Calculated properties

gaseous AlCl(NH2)2, name: diamidochloroaluminium by binary-encounter-Bethe (BEB) theory on G0W0 levels//ωB97X-D3(BJ) (remark: this method missed its lab check) → peak total electron-impact ionization cross section 11.8 Å²